DFT results

compound  system  method  remark  result
gas-phase oxidative addition Ru(C2H5)Cp(CO) + SiH4 → RuH(C2H5)(SiH3)Cp(CO)  -  ωB97X-D3(BJ)  -  molar activation entropy from infinitely separated reactants along the singlet reaction path at 1 bar and 298 K -115.4 J/(mol K); ZPE contribution to ΔH‡ relative to the separated reactants on the singlet surface 1.3 kJ/mol
Al$_{2}$O$_{3}$/GaN(0001) stack  O atom (bonded to 4 Al at 1.86 to 2.07 Å; 2.8 Å from the defect's centre; 3.8 Å into the amorphous Al2O3 from the interface at the N face (000-1) of GaN) at interstitial H (charge -1; 5.0 Å into the amorphous Al2O3 from the interface at the N face (000-1) of GaN) in a stack  r2SCAN ΔSCF on HSE06 geometries  atoms' shifts narrowly missed their lab check; one small model of the interface; the glass has partly ordered  O 1s core-level shift (CLS) referenced to the same atom in the defect-free cell -0.41 eV